Calculated properties

free-standing HfO2 slab (parent phase: antipolar orthorhombic Pbca, orientation: (210), cation layers: 8), indexed on a 10.0 × 5.2 × 5.0 Å cell, with 6 H2O taken up on each face per 73 Å² cell / r2SCAN+rVV10 (remark: not checked against measurements) / avg. bond length of surface O (CN = 3) 2.09 Å / mean Bader charge of 3-coordinate oxygen at the surface -1.31 e / ⟨M–OH⟩ bond length for surface OH on 1 metal center 2.09 Å / average Bader charge of surface OH bonded to 1 cation -0.68 e / avg. M–OH bond length (surface OH, bound to 2 cations) 2.16 Å / average Bader charge per surface OH group with 2 cation neighbors -0.69 e
polar o-phase (Pca21) Hf0.5Zr0.5O2 (101) film with 8 layers of metal ions and vacuum on both sides, polar axis c, Hf and Zr in alternate planes, with 3 NH3 taken up on each face per 37 Å² cell / r2SCAN+rVV10 (remark: not checked against measurements; it may have no barrier to the lower form; only metastable) / mean bond distance from O to its 3 nearest-neighbor cations at the surface the polarization points away from 2.11 Å / ⟨q_Bader⟩ of O bound to 3 cations at the P− face -1.32 e / mean M–(μ_1-OH) distance on the P− side 2.15 Å / mean atoms-in-molecules (AIM) charge of OH linked to 1 cation on the negatively poled face -0.73 e